First-principles data

| Compound | Symmetry | Case | Method | Remark | Result |
|---|---|---|---|---|---|
| Sc3ZrSn2N2 | P3m1 | V_{N}^× center (next to 3 Sc and 3 Zr), 32-atom host supercell | HSEsol | - | density of states within about 0.4 eV of the Fermi energy 0.345 states/eV per atom |
| SbSe2 | - | V_{Se}^× center in a sheet, Se-rich case, periodic cell with 48 atoms | PET-OMAD-S (machine-learned potential) | - | defect formation enthalpy ΔHf 0.20 eV |
| BaCuBiTe3 | P-1 | Ti_{Bi} center, on 1 of 6 sublattice sites | r2SCANh | - | calculated largest gap near EF 1.308 eV; calculated energy gap between occupied and unoccupied states 1.308 eV; total spin magnetic moment of the cell 1 Bohr magnetons; largest local spin magnetic moment μ_spin 0.950 Bohr magnetons |
| ReSeTe | - | Sb_{Se} center (site 1 of 2) in a sheet, on 1 of 12 sublattice sites | DFT-HSE06 | - | energy of substitution 1.70 eV |
| Pd8Ag | - | (100) film, about 8 Å thick ({110} on the underlying cubic axes), with Co for the outermost Pd | DFT (LDA) | - | work function φ 4.21 eV |
| Ni3InC | R-3m | Cl_{C} center, on 1 of 7 sublattice sites | DFT-PBEsol | - | energy of substitution 1.37 eV |
| Sc3N2 | P-3m1 | P_{N} center, on 1 of 14 sublattice sites | DFT-PBEsol | - | density of states within about 0.4 eV of the Fermi energy 0.384 states/eV per atom |
| K5Na3O4 | Imm2 | - | DFT-r2SCAN | doubtful | directional harmonic mean hole mass ⟨1/mh*⟩⁻¹ 5.151 mₑ |
| breyite (calcium metasilicate) | - | Sb_{Si} center (site 1 of 3), on 1 of 6 sublattice sites | DFT-r2SCAN | - | total spin magnetic moment of the cell 1 Bohr magnetons; largest local spin magnetic moment μ_spin 0.212 Bohr magnetons |
| Hf4SSe3Te4 | Pm | V_{Se}^× center (site 2 of 3), 24-atom host supercell | rev-vdW-DF2 | - | density of states within about 0.4 eV of the Fermi energy 0.345 states/eV per atom |
| La8Ge5Bi | I-4 | Ga substituting for Ge (site 1 of 2), 1 in 10 | r2SCAN+SOC | - | energy of substitution 0.97 eV |
| TaPtTe5 | Cmcm | neutral H interstitial, 42-atom cell, from the pure elements | optB88-vdW | doubtful: it includes the strain energy of another functional's geometry | defect formation enthalpy ΔHf 0.93 eV |
| Y6GaSb2 | P-62m | - | PET-OMat-S (machine-learned potential) | - | lowest zone-center optical phonon frequency (negative if imaginary) 69.69 cm-1 |
| Fe5Co3B8 | Pmm2 | - | DFT-HSE06 | - | density of states within about 0.4 eV of the Fermi energy 0.227 states/eV per atom; spin polarisation of the electronic states near the Fermi level -21.02 %; largest local spin magnetic moment μ_spin 2.754 Bohr magnetons |
| CaZnPb | - | (10-10) surface slab, thickness ≈ 12 Å, In substituted for the outermost Zn | DFT-HSE06 | doubtful | work function φ 4.47 eV |
| KMgAuSe2 | P2/c | V_{K}^× center, 30-atom host supercell | DFT-HSE06 | - | calculated largest gap near EF 3.044 eV; calculated energy gap between occupied and unoccupied states 0.000 eV |
| In8Te2Se3S3 | Cm | two-dimensional structure, 2 monolayers | MS1 | doubtful | electron affinity 4.13 eV |
| ScAs3S6 | P21/m | O_{S} center (site 2 of 6), on 1 of 24 sublattice sites | r2SCAN+D3(BJ) | - | a-axis lattice constant 10.87 angstrom; b-axis lattice constant 3.507 angstrom; cell parameter along the c axis 11.36 angstrom; average bond length at the dopant site (2 nearest neighbors) 1.882 angstrom; ΔV_atom/V_atom -0.427 % |
| Rh2In2Sn | P4/mbm | (100) surface plane, 10.6 Å thick layer | DFT-HSE06 | - | work function φ 4.43 eV |
| Zr2CoNi | P21/m | (010) surface plane, 8.0 Å thick layer | DFT-HSE06 | - | work function φ 3.94 eV |
| TaRuSi | Pnma | (010) surface plane, 5.8 Å thick layer | optB88-vdW | - | work function φ 4.54 eV |
| Ta4VN5 | P-6m2 | Vac_{V}^× center, vs. pure elements, 40 atoms/cell | DFT-PBEsol | - | defect formation enthalpy ΔHf 4.22 eV |
| In4Al3As4Sb3 | R3m | V_{As}^× center (site 1 of 4), vs. pure elements, 42 atoms/cell | r2SCAN+D3(BJ)-ATM | doubtful: it includes the strain energy of another functional's geometry | defect formation enthalpy ΔHf 2.55 eV |
| Pt5Pd7 | Cm | neutral Pt vacancy (site 2 of 5), 36-atom cell | DFT-HSE06 | - | density of states within about 0.4 eV of the Fermi energy 1.162 states/eV per atom |